| crystal | symmetry | case | method | remark | result |
|---|---|---|---|---|---|
| chalcopyrite AlCuS<sub>2</sub> | No. 122 | [001] axis strained by +3%, remaining dimensions unchanged | PET-MAD-S 1.6 (machine-learned potential) | - | energy difference ΔE with respect to the unstrained lattice 5.535 meV atom⁻¹; uniaxial stress σ (positive in tension) 3.176 GPa |
| FeMoTi | No. 74 | - | LDA | - | DOS near E<sub>F</sub> (about ±0.2 eV) 1.075 states/eV per atom |
| BrO<sub>6</sub>PdRb | No. 149 | - | SevenNet-0+D3(BJ) (machine-learned potential) | - | elastic tensor component C<sub>44</sub> 14.84 GPa; Poisson's ratio (Voigt–Reuss–Hill average) 0.314; speed of sound (longitudinal, polycrystalline) 4.325 km s⁻¹; transverse elastic wave velocity in the polycrystal 2.253 km s⁻¹; Debye temperature Θ<sub>D</sub> from the average sound velocity 297.4 K |
| Ag<sub>3</sub>Si | No. 65 | - | GGA-PBEsol | doubtful | Fermi velocity averaged over the Fermi surface 9.334 10⁵ m/s |
| HfNiRhSn | No. 216 | - | LDA | - | lowest q = 0 optical phonon frequency ν<sub>opt</sub> (minus sign if imaginary) 72.29 1/cm |
| TiTaV2Ge2 | P4mm | - | HSE | - | enthalpy of formation -0.63 eV atom⁻¹ |
| VRh2Ga | P4/mmm | - | SOGGA | - | enthalpy of formation -0.57 eV atom⁻¹ |
| Sc2RuCu2 | I4/mmm | - | PET-OMat-S (machine-learned potential) | - | elastic tensor component C<sub>44</sub> 48.67 GPa; Poisson's ratio (Voigt–Reuss–Hill average) 0.298; speed of sound (longitudinal, polycrystalline) 5.187 km s⁻¹; transverse elastic wave velocity in the polycrystal 2.780 km s⁻¹; Debye temperature Θ<sub>D</sub> from the average sound velocity 368.6 K |